Computed values

- monoclinic HfO$_2$, pair made of a vacancy on the Hf sublattice and substitutional S on the O site, charge -1, spin 1/2, on the O site with 3 Hf at a mean 2.08 Å, about C1 symmetry: DD-PBE0 on HSE06 geometries (remark: this charge is never the stable one) integrated spin density summed over all Hf sites 0.02 electrons, integrated spin density summed over all O sites 0.36 electrons, integrated spin density summed over all S sites 0.62 electrons
- ordered Hf$_{0.5}$Zr$_{0.5}$O$_2$ in Pc, substitutional Mn on the Hf site, polar orthorhombic phase, Hf and Zr in alternate (001) planes, charge -1, spin 2, about C1 symmetry: r2SCAN on HSE06 geometries integrated spin density summed over all Hf sites 0.01 electrons, integrated spin density summed over all Mn sites 3.81 electrons, integrated spin density summed over all O sites 0.15 electrons, integrated spin density summed over all Zr sites 0.03 electrons